DFT results

With HSE, we obtain for an Al atom occupying a B lattice site next to an Al atom occupying a B lattice site in h-BN (at the measured lattice, charge +1, spin 1/2, about C2 symmetry, nucleus: B with 3 N at 1.43 to 1.45 Å, 3.7 Å from the atom with the most spin, mean of 2 alike) a CQ(¹¹B) of 3.75 MHz, a nuclear quadrupole coupling asymmetry η of 0.02 and a site spin magnetisation (Voronoi-cell integration) of 0.001 electrons.